Calculated properties

When Tb$_2$Pd$_2$Pb in No. 127 is calculated with DFT-r2SCAN, the elastic stiffness C11 is 136 GPa, the elastic stiffness C12 is 69.3 GPa, the elastic stiffness C13 is 72.1 GPa, the elastic stiffness C33 is 122 GPa, the elastic stiffness C44 is 34.5 GPa and the elastic stiffness C66 is 34.0 GPa.
We ran DFT-r2SCAN on Mg$_7$Sn in No. 139 and found that its real permittivity ε′ at 633 nm is -29 and its imaginary part of the dielectric constant at a wavelength of 633 nm is 18.
When Zr$_2$As$_2$SeS in No. 44 is calculated with DFT-r2SCAN, the ε$_2$ at 3 eV excluding the intraband (Drude) term is 14 and the ε$_2$ at 5 eV excluding the intraband (Drude) term is 10.
When Sr6Sn2O in P21/c is calculated with r2SCAN shifted to the HSE06 gap, the index of refraction along b at a wavelength of 589 nm is 3.71, the refractive index at 19° from [001] at a wavelength of 589 nm is 3.81 and the refractive index at 589 nm for light polarized at 16° to a is 3.91.
When LaPt$_5$Ge$_2$ in No. 71 is calculated with DFT-r2SCAN, the real permittivity ε′ at 633 nm is 0.69 and the imaginary part of the dielectric constant at a wavelength of 633 nm is 22.
We ran DFT-r2SCAN on Sr$_2$InGe in No. 38 and found that its In 5s electron count per atom (filled states) is 1.4, its normalized first moment of the occupied In 5s projected density of states about E$_F$ is -5.21 eV, its In 5p electron count per atom (filled states) is 2.7, its normalized first moment of the occupied In 5p projected density of states about E$_F$ is -1.50 eV, its Ge 4s electron count per atom (filled states) is 1.6 and its normalized first moment of the occupied Ge 4s projected density of states about E$_F$ is -7.79 eV.
When SrOsCl6 in R-3m is calculated with r2SCAN+rVV10, the m$_e$* in the ab plane is 5.7 m0 and the electron effective mass m$_e$* along the c direction is 5.2 m0.
When BaSr(SeO$_3$)$_2$ in No. 148 is calculated with DFT-r2SCAN, the elastic stiffness C15 is -3.5 GPa.
When BaSe$_2$ in No. 8 is calculated with r2SCAN+rVV10, the average Bader charge of Ba is 1.44 e and the average Bader charge of Se is -0.72 e.
We ran DFT-r2SCAN on BaAu$_2$Si$_2$ in No. 70 and found that its real permittivity ε′ at 633 nm is 1.7 and its imaginary part of the dielectric constant at a wavelength of 633 nm is 14.
We ran DFT-r2SCAN on Ba$_4$MgSi$_2$N$_6$ in No. 70 and found that its electron effective mass along a is 0.57 m0, its electron effective mass m$_e$* along the c direction is 0.80 m0 and its electron effective mass along the b axis is 1.8 m0.
We ran DFT-r2SCAN on LiTlOs2O8 in C2/m and found that its unscreened plasma frequency is 0.26 eV, its v$_F$,rms is 1.12 ×10⁵ m/s, its product of resistivity and mean free path is 975 ×10⁻¹⁶ Ω m², its smallest principal plasma frequency is 0.16 eV, its ħω_p (max) is 0.37 eV and its ρ × λ (best axis) is 505 ×10⁻¹⁶ Ω m².
When URuSn in No. 189 is calculated with DFT-r2SCAN, the first-neighbor distance r(Ru–Sn) is 2.73 Å and the first-neighbor distance r(U–Ru) is 2.98 Å.
We ran r2SCAN+U+rVV10 on K$_2$MoO$_3$(C$_2$O$_4$)·H$_2$O in No. 14 and found that its C 2p electron count per atom (filled states) is 1.9, its normalized first moment of the occupied C 2p projected density of states about the VBM is -6.07 eV, its O 2p electron count per atom (filled states) is 4.8 and its normalized first moment of the occupied O 2p projected density of states about the VBM is -2.64 eV.
When CsNaPbF$_6$ in No. 149 is calculated with DFT-r2SCAN, the calculated direct gap E$_g$,dir with spin-orbit coupling included is 4.54 eV.
When Sr2MgAu7 in P-4m2 is calculated with DFT-r2SCAN, the average Bader charge of Sr is 1.47 e, the average Bader charge of Mg is 1.59 e and the average Bader charge of Au is -0.65 e.